Calculations on the (101) surface plane of Zr5Hf4Mg [P4/mmm, No. 123] (9.3 Å film) with HSE (remark: doubtful: it includes the strain energy of another functional's geometry) yield a surface energy γ of 1.8 J/m².
With HSE, we obtain for Cd5ZnS2Se4 [P31m] a calculated minimum vertical band gap of 1.882 eV.
With MACE-MPA-0 (machine-learned potential), we obtain for an In substitutional on Zn (site 1 of 2) in Zn4Mg [C2/m, No. 12] (1 in 24) an energy of substitution of 0.3 eV.
With HSE, we obtain for the (10-11) surface of NiCu8Ga6 [R-3] (11.0 Å film) a vacuum work function of 4.5 eV.
Calculations on Sn4AuNi [P4/mmm, No. 123] with r²SCAN yield a DOS within ~0.4 eV of EF of 0.424 states/eV per atom, a G_Hill of 13.01 GPa, a polycrystalline Young's modulus (Hill) of 37.09 GPa, a C11 of 112.7 GPa, a C12 of 76.22 GPa and a C13 of 60.46 GPa.
With r²SCAN, we obtain for a neutral Ru vacancy in Ca2RuIr3Si4 [P-4m2] (40-atom cell) a mean radial displacement of the defect's first coordination shell (positive outward) of -0.072 Å and a greatest distance moved by any host atom of 0.115 Å.
Calculations on In5NiCo4 [P4/mmm, No. 123] with LDA (remark: doubtful: it includes the strain energy of another functional's geometry) yield a formation energy per atom of 0.1 eV/atom.
Calculations on the (11-20) surface of Ti3TaIn2C2 [P3m1] (6.2 Å film) with r²SCAN yield an average nearest-neighbor distance of 2.270 Å, a film thickness (nucleus to nucleus) of 4.689 Å and a min. internuclear distance of 1.984 Å.